K2Ca3Cu2O4(CO3)2 (Cmce)
functional: r2SCAN
net spin moment: 0.0 μB per atom

TiNi8Ga (P4/m)
functional: r2SCAN+rVV10
remark: the magnetic order is undecided
net spin moment: 0.3 μB per atom

In1 La1 Pd2 (P6_3/mmc)
functional: r2SCAN
net spin moment: 0.0 μB per atom

Be2 Ge1 Ti1 (I4/mmm)
functional: r2SCAN
net spin moment: 0.0 μB per atom

MnRuBr6 (R3)
functional: r2SCAN+U+rVV10
net spin moment: 0.4 μB per atom

Bi5 I1 Te4 (R3m)
functional: r2SCAN+D4
net spin moment: 0.0 μB per atom

TiOsSi (P-62m)
functional: r2SCAN
net spin moment: 0.0 μB per atom

B1 Ir6 Ta1 Ti1 (P4/nmm)
functional: r2SCAN
net spin moment: 0.0 μB per atom

NbI2 (I4/mmm)
functional: r2SCAN+rVV10
remark: the magnetic order is undecided
net spin moment: 0.3 μB per atom

Cu2 Na1 P1 (Cmcm)
functional: PBEsol
net spin moment: 0.0 μB per atom

stannite CuZn2InS4
functional: HSE06
net spin moment: 0.0 μB per atom

Al1 Au1 Y1 (Pnma)
functional: PBE
net spin moment: 0.0 μB per atom

BP (P-3m1)
functional: r2SCAN
net spin moment: 0.0 μB per atom

rock-salt SnAs
functional: PBE
net spin moment: 0.0 μB per atom

B1 H6 Na3 (Cc)
functional: r2SCAN
net spin moment: 0.0 μB per atom

Er1 Na1 O2 (C2/c)
functional: r2SCAN
remark: 4f moments left out
net spin moment: 0.0 μB per atom

delta-ZrH2
functional: r2SCAN
net spin moment: 0.0 μB per atom

Cs2 I6 Sn1 Sr1 (P4/mmm)
functional: r2SCAN+rVV10
net spin moment: 0.0 μB per atom

Li4 O5 Re1 (I4/m)
functional: r2SCAN
net spin moment: 0.0 μB per atom

Al1 Na1 S2 (C2/c)
functional: r2SCAN+rVV10
net spin moment: 0.0 μB per atom

Cs1 Fe1 O4 V1 (C2)
functional: r2SCAN+U
net spin moment: 0.0 μB per atom

Fe1 K1 O2 (R-3m)
functional: r2SCAN+U
net spin moment: 0.0 μB per atom

Ga2 Gd4 Ni3 Os3 (C2/m)
functional: r2SCAN
net spin moment: 2.4 μB per atom

Ba2 Cu1 O6 Re1 (Fm-3m)
functional: r2SCAN
net spin moment: 0.0 μB per atom